Calculated properties

CaCu4Zn4 [I4/m], (101) surface, 11.4 Å film; PBEsol; density of states within about 0.2 eV of the Fermi level 0.429 states/eV per atom
BaAu2SiSe4 (001) surface [I222], 4.1 Å film; TM; electron affinity 3.33 eV
zircon-type ScVO4 [I41/amd], (110) surface, 9.6 Å film; HSE06; mean distance to the nearest neighbour 1.760 Å; distance between the film's outermost nuclei 9.095 Å; shortest distance between two atoms 1.677 Å
MgNi2Si2 [I4/mmm], (100) surface, 11.4 Å film; PBEsol; work function 4.64 eV